Simulation summary

- tetragonal CuIr2Ta (No. 139): HISS electronic DOS in a window of about ±0.4 eV centered on the Fermi energy 0.322 states/eV per atom